DFT results

According to hybrid DFT (HSE06), interstitial O near the interface of amorphous HfO2 on amorphous InGaZn4O7 (4.0 Å into the amorphous InGaZn4O7 from interface 2, bonded to 1 O at charge +2, bonded to 4 Zn at charge -2) (remark: one site in one model) has a total spin moment in charge state -1 of 1 Bohr magnetons, an O–Zn bond length, the shortest bond of the O atom, in charge state -1 of 1.971 angstrom, an IAO atomic charge of O for the defect in charge state -1 of -0.93 e and a Hirshfeld spin moment of the O atom carrying the most spin, charge state -1 of 0.69 Bohr magnetons. At the r²SCAN + one-dimensional multiphonon theory with HSE06 coupling level, a Sb_Ga center in CuAu-I ordered In₀.₅Ga₀.₅As (total spin moment of 0 μB in the +2 charge state and 1 μB in the +1 charge state) (remark: such values missed their lab check badly, and real capture can be far faster) shows a direct NMP electron capture cross section, 300 K, charge state +2 of 1e-13 cm².